r2SCAN+rVV10 gives (1,3-cyclohexadiene)(p-cymene)ruthenium adsorbed on OH- and NH-terminated β-Si₃N₄(0001) (6.0 OH/nm², 6.0 NH/nm²) (1.50 nm² cell) (remark: the slab has a lower form) a shift in the slab cell's dipole moment caused by adsorption (positive end towards vacuum counted as positive) of 0.77 e Å, an adsorption-energy ZPE correction of 0.04 eV and a ΔS_ads^harm at 250 °C, 1 bar of -205 J/(mol K).